First-principles data

Q: What does HSE06 hybrid DFT give for an Al–Al defect pair (Al_Hf–Al_Hf) in polar orthorhombic hafnium dioxide (Pca2_1, No. 29) (remark: the host may rearrange around Al_Hf–Al_Hf(0))?
A: The complex binding energy (Al_Hf⁰ + Al_Hf⁰ ⇌ (Al_Hf–Al_Hf)⁰, positive if bound) is 1.43 eV.

Q: What does HSE06 hybrid DFT give for a La–La defect pair (La_Zr–La_Zr) in monoclinic zirconium oxide?
A: The complex binding energy (Fermi energy at mid-gap, positive if bound) is -0.05 eV and the complex binding energy (Fermi energy at the conduction band edge, positive if bound) is -0.05 eV.

Q: What does HSE06 hybrid DFT give for a Zn–Ti defect pair (Zn_Al–Ti_Al) in α-aluminium oxide (R-3c, No. 167)?
A: The complex binding energy (Fermi energy at the valence band edge, positive if bound) is -0.22 eV, the complex binding energy (Fermi energy at mid-gap, positive if bound) is 0.69 eV, the complex binding energy (Fermi energy at the conduction band edge, positive if bound) is -0.44 eV and the complex binding energy (neutral pair from neutral constituents, positive if bound) is 3.74 eV.

Task: estimate the HSE06 hybrid DFT result for a Ga–Al defect pair (Ga_Hf–Al_Hf) in ordered Hf0.5Zr0.5O2 (Pc, No. 7) (atomically ordered alloy) (remark: the host may rearrange around Al_Hf–Ga_Hf(0); the host may rearrange around Al_Hf(+1); the host may rearrange around Ga_Hf(+1)).
Answer: complex binding energy (Fermi level at the host's own trapped hole's level, positive if bound) 1.32 eV